Simulation summary

We ran r2SCAN+rVV10 on a Te atom occupying a Sn lattice site in alpha-SnO (P4/nmm) (1-in-16 replacement) and found that its unit-cell parameter a is 3.852 Å, its c lattice constant is 4.741 Å, its mean dopant-site bond length (CN = 4) is 2.176 Å and its volumetric strain based on volume per atom is 2.705 %. We ran DFT (r2SCAN) on a Bi atom occupying a Ni lattice site in spinel Ni₂GeO₄ (1-in-8 replacement) and found that its unit-cell parameter a is 8.405 Å, its mean dopant-site bond length (CN = 6) is 2.295 Å and its volumetric strain based on volume per atom is 6.812 %. We ran DFT (r2SCAN) on an As atom occupying a Se lattice site in Cu₂HgGeS₂Se₂ (C2) (1-in-8 replacement) and found that its unit-cell parameter a is 12.16 Å, its b-axis lattice constant is 5.624 Å, its c lattice constant is 5.645 Å, its mean dopant-site bond length (CN = 4) is 2.419 Å and its volumetric strain based on volume per atom is -0.131 %. When Y2ScN3 (Immm) is calculated with DFT (r2SCAN), the unit-cell parameter a is 3.367 Å, the b-axis lattice constant is 4.789 Å and the c lattice constant is 10.12 Å.